Calculated properties

formula; space group; case; method; remark; result; experiment
Ga₂SbBi; I4̄2d, no. 122; -; PBEsol+D3; -; calculated occupied-unoccupied gap 0.000 eV; -
ZrCuSiP; P4/nmm, no. 129; -; PBEsol; -; V/N 14.8 Å³/atom; -
ordered Cs₀.₇₅K₀.₂₅Cl; Im3̄m, no. 229; -; LDA; -; V/N 29.9 Å³/atom; -
Al₂AsBi(112̄0); P3m1, no. 156; 8.5 Å film; HSE06; -; ionization potential 5.02 eV; -
ordered Ga₀.₅Al₀.₅N(100); Pmn2₁, no. 31; 9.5 Å film; LDA; -; ionization potential 6.15 eV; -
PdTa₂S₄Se₂; -; As-for-Se substitution (10-fold site) in a sheet, 16.7% As; PBEsol; -; DOS near E_F (about ±0.4 eV) 0.265 states/eV per atom; -
MgZn2S2Se; I-4m2; (100) surface, 6.0 Å film; PBE; -; γ_surf 0.46 J/m2; -
ordered Zr₀.₅Ti₀.₅O₂; C2/m, no. 12; -; SevenNet-0+D3(BJ) (machine-learned potential); -; V/N 13.1 Å³/atom; -
wurtzite ZnTe; P6₃mc, no. 186; -; MACE-MPA-0+D3(BJ) (machine-learned potential); -; ΔE_f -0.38 eV atom⁻¹; ZnTe (F-43m): formation enthalpy = -28.5 kcal/mol (298 K)
Ba2TiSnO6; P4/mmm; -; r2SCAN; -; "length of lattice vector a 5.744 Å; lattice constant c 4.079 Å; D_calc 6.629 g/cc; average nearest-neighbor distance ⟨d_NN⟩ 2.176 Å; mean bond length at the Ba site for 12-fold coordination 2.876 Å"; -
Mg4CdO5; Immm; -; PBE+D3; doubtful: it includes the strain energy of another functional's geometry; ΔE_f -2.44 eV atom⁻¹; -
Ge2N2O; Cmc21; (010) surface, 5.8 Å film; HSE06; -; ionization potential 7.23 eV; -
Zr₅Al₂C₃ (zirconium aluminum carbide); R3̄m, no. 166; neutral Zr vacancy (site 1 of 3), 30-atom cell, from the pure elements; PBE; doubtful: it includes the strain energy of another functional's geometry; formation energy 7.68 eV; -
VPtSi (vanadium platinum silicide); F4̄3m, no. 216; -; r2SCAN+rVV10; -; "DOS near E_F (about ±0.4 eV) 0.666 states/eV per atom; spin polarisation near the Fermi level 99.14 %; largest local magnetic moment (spin contribution) 1.112 μB"; -
GeSi4C; P3m1; (11-20) surface, 3.6 Å film; PBE; -; calculated minimum direct energy gap 0.767 eV; -
AlInCO(112̄0); P3m1, no. 156; 6.9 Å film; PBEsol; -; "average nearest-neighbor distance ⟨d_NN⟩ 1.917 Å; vertical distance between the film's topmost and bottommost nuclei 5.870 Å; minimum distance between any two atoms 1.788 Å"; -
Ga₂Al₂P₃As(010); Cm, no. 8; 5.9 Å film; PBE; -; EA 4.53 eV; -
RbAuO₂ (rubidium gold oxide); Cmcm, no. 63; (100) surface plane, 9.4 Å film; PBE; -; calculated energy band gap 1.09 eV; -
GaAl4PAs4; R3m; Se substituting for As (site 2 of 4), 1 in 16; MACE-MPA-0 (machine-learned potential); -; ΔE_sub -0.27 eV; -
Zn₄SSe₂Te(112̄0); P3m1, no. 156; 8.0 Å film; PBEsol; -; γ_surf 0.28 J/m2; -
β-ZrSi(001); Cmcm, no. 63; 5.7 Å film; LDA; doubtful; DOS near E_F (about ±0.2 eV) 0.283 states/eV per atom; -
VReB4; P-6m2; (11-20) surface, 7.1 Å film; PBEsol; -; "average nearest-neighbor distance ⟨d_NN⟩ 1.860 Å; vertical distance between the film's topmost and bottommost nuclei 5.602 Å; minimum distance between any two atoms 1.650 Å"; -
InGaAl₂S₆ (indium gallium aluminum sulfide); Pm, no. 6; -; r2SCAN+D3(BJ); doubtful: it includes the strain energy of another functional's geometry; ΔE_f -1.01 eV atom⁻¹; -
BiCuSeO; P4/nmm; (100) surface, 5.9 Å film; MACE-MPA-0 (machine-learned potential); -; γ_surf 0.40 J/m2; -